Q: What does PBEsol give for K₂TaNbO₆ in Imm2 (+1% biaxial strain parallel to (010))?
A: The lowest zone-center optical phonon frequency (negative if imaginary) is 121.1 cm^-1, the average electronic part of the relative permittivity is 5.355 and the n_avg (long-wavelength limit, mean over directions) is 2.314.
As measured, KTa0.5Nb0.5O3 (alloy) has a refractive index of 2.275 (film, at 488 nm).

Task: estimate the SOGGA11 result for In4Al3Sb7 in R3m.
Answer: formation enthalpy -0.04 eV per atom